DFT results

[PBEsol on HSE06 geometries] low quartz (SiO₂), sulfur–zirconium complex (SO–ZrSi), charge -1, spin 1/2, about C1 symmetry, nucleus: Zr with 3 O at 1.97 to 2.00 Å and 1 S at 2.47 Å, part of the defect and with the most spin (remark: hardly checked against measurements for such a metal; the orbital term is left out, and may be large; the isotropic part lacks core polarization): ⁹¹Zr anisotropic hyperfine coupling constant b (A∥ = a + 2b) = -12.5 MHz